Simulation summary

[vdW-DF-cx] YNi2SiP (I4mm), (100) surface, 5.8 Å film: surface energy = 2.18 J m⁻²